BaSnZnSb$_{2}$ (space group Cmc2$_{1}$, orthorhombic)
functional: hybrid DFT (HSE06)
density of states N(E) averaged over approximately E$_{F}$ ± 0.2 eV: 0.078 states/eV per atom
G$_{VRH}$: 22.08 GPa
VRH-averaged elastic modulus E: 54.83 GPa
Hill-averaged Poisson ratio: 0.241
v$_{L}$ (polycrystal): 3.304 km/s
shear sound speed (polycrystalline): 1.929 km/s

TiRhPdCu (space group Pmmm, orthorhombic)
functional: SCAN+rVV10
density of states N(E) averaged over approximately E$_{F}$ ± 0.2 eV: 0.200 states/eV per atom
average v$_{F}$: 3.882 10⁵ m/s

AuSbSn (space group F$\bar{4}$3m, cubic)
functional: hybrid DFT (HSE06)
remark: doubtful
density of states N(E) averaged over approximately E$_{F}$ ± 0.2 eV: 0.238 states/eV per atom

HfIr3 (space group Pm-3m)
functional: revTPSS
density of states N(E) averaged over approximately E$_{F}$ ± 0.2 eV: 0.670 states/eV per atom
average v$_{F}$: 5.054 10⁵ m/s

TaMnIrNi (space group Pmmm, orthorhombic)
functional: r²SCAN-L
density of states N(E) averaged over approximately E$_{F}$ ± 0.2 eV: 0.595 states/eV per atom
average v$_{F}$: 3.792 10⁵ m/s
spin polarisation near the Fermi level: -53.63 %
largest single-site spin moment (m$_{max}$): 2.801 Bohr magnetons

Sc$_{2}$CuPd (space group Fm$\bar{3}$m, cubic)
functional: DFT (PBEsol)
density of states N(E) averaged over approximately E$_{F}$ ± 0.2 eV: 0.731 states/eV per atom
average v$_{F}$: 4.900 10⁵ m/s
direction-averaged Drude plasma frequency: 5.614 eV
(ρλ)_avg over directions: 8.544 10⁻¹⁶ Ω m²

Y$_{3}$AlN (space group Pm$\bar{3}$m, cubic), (111)-plane biaxial strain: +1.6%, cell clamped out of plane
functional: BLYP
density of states N(E) averaged over approximately E$_{F}$ ± 0.2 eV: 0.443 states/eV per atom
elastic strain energy: 7.103 meV per atom
average in-plane stress (tensile positive): 2.951 GPa

BaCu$_{4}$As$_{2}$ (space group Cmmm, orthorhombic), (100)-plane biaxial strain: +2.4%, cell clamped out of plane
functional: DFT (r2SCAN)
density of states N(E) averaged over approximately E$_{F}$ ± 0.2 eV: 0.360 states/eV per atom
average in-plane stress (tensile positive): 3.458 GPa

YCu$_{2}$Sn (space group Fm$\bar{3}$m, cubic)
functional: hybrid DFT (HSE06)
density of states N(E) averaged over approximately E$_{F}$ ± 0.2 eV: 0.224 states/eV per atom
average v$_{F}$: 10.73 10⁵ m/s
G$_{VRH}$: 39.59 GPa
VRH-averaged elastic modulus E: 103.7 GPa
elastic constant C$_{11}$: 147.2 GPa
elastic constant C$_{12}$: 55.09 GPa

In4BPAs4 (space group Imm2)
functional: DFT (PBEsol)
density of states N(E) averaged over approximately E$_{F}$ ± 0.2 eV: 0.101 states/eV per atom

Cu2HgPbS4 (space group I-42m), at 3 GPa
functional: DFT (LDA)
density of states N(E) averaged over approximately E$_{F}$ ± 0.2 eV: 0.239 states/eV per atom

ordered Hf$_{0.5}$Ti$_{0.5}$S$_{1.5}$Se$_{0.5}$ (space group Cm, monoclinic)
functional: rev-vdW-DF2
density of states N(E) averaged over approximately E$_{F}$ ± 0.2 eV: 0.141 states/eV per atom

Zr$_{4}$C$_{3}$N (space group Pm$\bar{3}$m, cubic), lattice parameters set to Ti$_{4}$C$_{3}$N values
functional: BEEF-vdW
density of states N(E) averaged over approximately E$_{F}$ ± 0.2 eV: 0.181 states/eV per atom

Ti$_{4}$TaMo$_{3}$Al$_{2}$ (space group P4mm, tetragonal)
functional: DFT (PBEsol)
density of states N(E) averaged over approximately E$_{F}$ ± 0.2 eV: 0.796 states/eV per atom
G$_{VRH}$: 51.44 GPa
VRH-averaged elastic modulus E: 139.2 GPa
elastic constant C$_{11}$: 246.9 GPa
elastic constant C$_{12}$: 130.3 GPa
elastic constant C$_{13}$: 109.3 GPa

W$_{2}$VB$_{4}$ (space group Immm, orthorhombic)
functional: hybrid DFT (HSE06)
density of states N(E) averaged over approximately E$_{F}$ ± 0.2 eV: 0.293 states/eV per atom
G$_{VRH}$: 232.4 GPa
VRH-averaged elastic modulus E: 570.3 GPa
Hill-averaged Poisson ratio: 0.227
v$_{L}$ (polycrystal): 7.427 km/s
shear sound speed (polycrystalline): 4.414 km/s

LaIrGeN (space group P4/nmm, tetragonal)
functional: hybrid DFT (HSE06)
density of states N(E) averaged over approximately E$_{F}$ ± 0.2 eV: 0.210 states/eV per atom
G$_{VRH}$: 78.99 GPa
VRH-averaged elastic modulus E: 203.8 GPa
elastic constant C$_{11}$: 242.8 GPa
elastic constant C$_{12}$: 101.5 GPa
elastic constant C$_{13}$: 113.5 GPa

Ti$_{2}$ZnAl$_{3}$ (space group R$\bar{3}$m, rhombohedral)
functional: DFT (PBEsol)
density of states N(E) averaged over approximately E$_{F}$ ± 0.2 eV: 0.622 states/eV per atom
G$_{VRH}$: 100.5 GPa
VRH-averaged elastic modulus E: 235.8 GPa
elastic constant C$_{11}$: 252.9 GPa
elastic constant C$_{12}$: 50.62 GPa
elastic constant C$_{13}$: 54.02 GPa

ZrAl$_{2}$Ge (space group I4/mmm, tetragonal)
functional: MS1
density of states N(E) averaged over approximately E$_{F}$ ± 0.2 eV: 0.393 states/eV per atom
average v$_{F}$: 5.325 10⁵ m/s

3C-Ag, (110)-plane biaxial strain: +1.5%, cell clamped out of plane
functional: DFT (LDA)
density of states N(E) averaged over approximately E$_{F}$ ± 0.2 eV: 0.261 states/eV per atom
average v$_{F}$: 14.24 10⁵ m/s
direction-averaged Drude plasma frequency: 9.246 eV
(ρλ)_avg over directions: 8.318 10⁻¹⁶ Ω m²
elastic strain energy: 6.490 meV per atom
average in-plane stress (tensile positive): 4.215 GPa
experiment: unstrained Ag (Fm-3m): plasma energy = 9 eV (approximate, Drude plasma energy)

Ba2Cd2Au4ZnAg (space group C222)
functional: hybrid DFT (HSE06)
remark: doubtful
density of states N(E) averaged over approximately E$_{F}$ ± 0.2 eV: 0.340 states/eV per atom

Y$_{2}$SbTe (space group P4/mmm, tetragonal), lattice parameters set to In$_{2}$SbTe values
functional: rSCAN
density of states N(E) averaged over approximately E$_{F}$ ± 0.2 eV: 0.362 states/eV per atom
average v$_{F}$: 7.484 10⁵ m/s

YMnIr$_{2}$Al (space group I$\bar{4}$m2, tetragonal)
functional: BEEF-vdW
remark: not the ground state
density of states N(E) averaged over approximately E$_{F}$ ± 0.2 eV: 0.603 states/eV per atom
spin polarisation near the Fermi level: -0.76 %
largest single-site spin moment (m$_{max}$): 3.320 Bohr magnetons

Co2RuSi2 (space group I4/mmm)
functional: DFT (r2SCAN)
density of states N(E) averaged over approximately E$_{F}$ ± 0.2 eV: 1.134 states/eV per atom

ordered Ta$_{1.5}$Nb$_{2.5}$Pt (space group Amm2, orthorhombic), +2.4% shear deformation between [010] and [100]
functional: DFT (LDA)
density of states N(E) averaged over approximately E$_{F}$ ± 0.2 eV: 1.081 states/eV per atom

Pt$_{2}$CuAl (space group P4/mmm, tetragonal)
functional: hybrid DFT (HSE06)
density of states N(E) averaged over approximately E$_{F}$ ± 0.2 eV: 0.164 states/eV per atom
average v$_{F}$: 6.765 10⁵ m/s

InB$_{3}$P$_{2}$Sb$_{2}$ (space group P$\bar{4}$m2, tetragonal)
functional: r²SCAN+SOC
density of states N(E) averaged over approximately E$_{F}$ ± 0.2 eV: 0.023 states/eV per atom

Rh$_{2}$GaB$_{2}$ (space group I4/mmm, tetragonal)
functional: DFT (LDA)
density of states N(E) averaged over approximately E$_{F}$ ± 0.2 eV: 0.326 states/eV per atom

MoCu$_{2}$Al (space group P2/m, monoclinic)
functional: OFR2
density of states N(E) averaged over approximately E$_{F}$ ± 0.2 eV: 0.497 states/eV per atom
average v$_{F}$: 3.643 10⁵ m/s

SnGe$_{4}$C (space group I$\bar{4}$m2, tetragonal)
functional: v2-sregTM
remark: doubtful: the average over energy may be far from the value at the Fermi level itself, and can even change the other way
density of states N(E) averaged over approximately E$_{F}$ ± 0.2 eV: 0.187 states/eV per atom

Sc$_{3}$NiGa$_{3}$Si$_{2}$ (space group P$\bar{6}$2m, hexagonal)
functional: DFT (r2SCAN)
density of states N(E) averaged over approximately E$_{F}$ ± 0.2 eV: 0.432 states/eV per atom

NiIr2 (space group P-3m1)
functional: optB88-vdW
density of states N(E) averaged over approximately E$_{F}$ ± 0.2 eV: 1.390 states/eV per atom
average v$_{F}$: 3.772 10⁵ m/s

In4BP4Sb (space group R3m), at 3 GPa
functional: DFT (r2SCAN)
remark: doubtful
density of states N(E) averaged over approximately E$_{F}$ ± 0.2 eV: 0.084 states/eV per atom